First-principles data

When AgZnHgI5 (space group P1) is calculated with r2SCAN, the hole effective mass (harmonic mean over directions) is 0.824 m_e, the frequency of the highest optical mode at Γ in the computed cell is 197.4 cm-1 and the ΔE_mix vs. P1 AgHg₂I₅ and P1 AgZn₂I₅ is 0.669 meV/atom.